DFT results

At the RPBE//r2SCAN+rVV10 level, the etch step (*Ge)(*GeH)2GeH + HF(g) + HF(g) → (*Ge)(*GeH)2GeF + HF(g) + H2(g) (HF replacing H, with a second HF as the proton's relay) on Ge(110), with one H on each top Ge atom (1.36 nm² cell) (remark: not checked against measurements) shows a combined adsorption energy E$_{ads}$ of both molecules in the pre-reaction complex (negative if favourable) of -0.18 eV, an E$_{rxn}$ (non-interacting products minus non-interacting reactants) of -0.34 eV, an E(adsorbed products) − E(separated reactants) of -0.54 eV and a total desorption energy of the two gaseous products of 0.20 eV.
According to RPBE//r2SCAN+rVV10, the etch step (*O)2(*S)SiF + HF(g) + HF(g) → (*O)2SiF2 + *SH + HF(g) (HF breaking the Si-S back bond, with a second HF as the proton's relay; S in place of one of the site's O neighbours) on α-cristobalite SiO2(101) with 4.9 single silanols per nm² (1.63 nm² cell) (remark: not checked against measurements) has a combined adsorption energy E$_{ads}$ of both molecules in the pre-reaction complex (negative if favourable) of -0.66 eV, an E$_{rxn}$ (non-interacting products minus non-interacting reactants) of 0.62 eV, an E(adsorbed products) − E(separated reactants) of 0.63 eV and an energy required to desorb the volatile reaction product of -0.01 eV.
According to ωB97M-V//r2SCAN+rVV10, the etch step (*O)2(*SiH)SiF + HF(g) + H2O(g) → (*O)2SiF2 + *SiH2 + H2O(g) (HF breaking the Si-Si dimer bond, with H2O as the proton's relay; O inserted in two of its back bonds) on Si(100)-(2×1), with one H on each dimer atom (1.18 nm² cell) (remark: not checked against measurements) has a combined adsorption energy of the two reactant molecules before reaction (negative = exothermic) of -0.80 eV, an energy of the separated products relative to the separated reactants of -2.02 eV, a reaction energy to the adsorbed products, referenced to the separated reactants, excluding desorption of -2.26 eV and a reaction energy of the product desorption step of 0.24 eV.
At the HSE06-D3(BJ)//r2SCAN+rVV10 level, the etch step (*N)3Si(NH2) + HF(g) + HF(g) → (*N)2SiF(NH2) + *NH + HF(g) (HF breaking the Si-N back bond, with a second HF as the proton's relay) on NH$_2$/NH-terminated β-Si$_3$N$_4$(10$\bar{1}$0) (4.5 NH$_2$/nm², 4.5 NH/nm²) (simulation cell of 1.32 nm²) (remark: not checked against measurements; a lower adsorbed state, with the proton already passed, may exist; a proton is already shared or passed in the adsorbed state) shows a combined adsorption energy E$_{ads}$ of both molecules in the pre-reaction complex (negative if favourable) of -1.84 eV.
According to RPBE//r2SCAN+rVV10, the etch step *In + *OH + HF(g) + NH3(g) → *In-F + H2O(g) + NH3(g) (HF turning OH into H2O, with NH3 as the proton's relay, with its F going to In) on OH-terminated a-InGaZnO$_4$, 6.9 OH/nm² (surface area of 1.16 nm² per cell) (remark: not checked against measurements; one patch of a glass that a learned potential made; the surface is metastable, as it has a lower form) has a combined adsorption energy of the two reactant molecules before reaction (negative = exothermic) of -0.90 eV, a ΔE$_{rxn}$ (separated reactants → separated products, most favourable site found) of -0.70 eV and a reaction energy to the adsorbed products, referenced to the separated reactants, excluding desorption of -0.84 eV.
At the HSE06-D3(BJ)//r2SCAN+rVV10 with a ωB97M-V cluster correction level, the etch step (*Si)2(*SiH)Ge(OH) + H2O(g) + H2O(g) → (*Si)(*SiH)Ge(OH)2 + *SiH + H2O(g) (H2O breaking the Ge-Si back bond, with a second H2O as the proton's relay) on (100)-oriented Si$_{0.5}$Ge$_{0.5}$ with a 2×1 surface whose dimer atoms each carry one H (at the Ge atom initially bonded to one O (1.81 Å) and three Si (2.40, 2.41, 2.46 Å), 2.41 Å bond cleaved, 1.22 nm² surface cell) (remark: not checked against measurements; one random arrangement of the alloy) shows a combined adsorption energy E$_{ads}$ of both molecules in the pre-reaction complex (negative if favourable) of -0.92 eV, an E$_{rxn}$ (non-interacting products minus non-interacting reactants) of 0.31 eV, an E(adsorbed products) − E(separated reactants) of -0.17 eV and an energy required to desorb the volatile reaction product of 0.48 eV.